Simulation summary

r²SCAN+U run on Ru2VO4F2 [Pmn21] finished: ferromagnetic stabilization energy relative to the lowest competing magnetic order = -23 meV per magnetic atom
r²SCAN+rVV10 run on Be3Sb2P4 [P21] finished: calculated band gap = 0.88 eV
r²SCAN run on Ti₂GeO₂ [Immm] (remark: the magnetic order is undecided) finished: net magnetization = 0.01 Bohr magnetons per atom
HSE06+D3 run on V₃As₂Se₃ [P2₁/m] finished: volume = 18.5 A^3/atom
r²SCAN run on Ag₂CrSi [P4/nmm] finished: volumetric mass density = 8.38 g/cm^3, signed distance to the hull of all other phases (positive above) = 57 meV per atom, E_coh = 3.54 eV per atom, DOS at the Fermi level = 0.35 per eV per atom
r²SCAN run on MnAs [F-43m] finished: shear elastic modulus = 4 GPa, Young's modulus = 11 GPa
r²SCAN+rVV10 run on Ag₂MgSnTe₄ [I4̄2m] finished: volume = 33.1 A^3/atom
r²SCAN run on Ta₅Ni₆Sn₆ [Cm] finished: volume = 18.3 A^3/atom
r²SCAN+rVV10 run on SO [P212121] finished: formation energy from the elements = -0.78 eV per atom
r²SCAN+U run on LiMo₂O₄ [Cc] finished: shear elastic modulus = 45 GPa, Young's modulus = 115 GPa
r²SCAN run on NaCu2TiTe3 [R3m] finished: volume = 23.8 A^3/atom
r²SCAN run on Ba₂Si(BF₄)₂F₆ [P1̄] finished: volumetric mass density = 4.06 g/cm^3, E_coh = 5.39 eV per atom
r²SCAN+rVV10 run on PAt₃O₄ [Pbcn] finished: volume = 24.0 A^3/atom
HSE06 run on Be4Ni3Al5O16 [P1] finished: calculated smallest direct gap = 2.37 eV, volumetric mass density = 4.32 g/cm^3, signed distance to the hull of all other phases (positive above) = 57 meV per atom
r²SCAN+rVV10 run on trigonal Se [P3₁21] finished: volumetric mass density = 4.88 g/cm^3, E_coh = 2.70 eV per atom [measured: density 4810 kg/m³ (grey), cohesive energy 227 kJ/mol (atomisation energy)]
r²SCAN+rVV10, at 300 K with vibrations run on CdIn₂GeAs₄ [I4̄2m] finished: mean atomic volume at T = 300 K (r²SCAN, lattice vibrations included) = 26.67 A^3/atom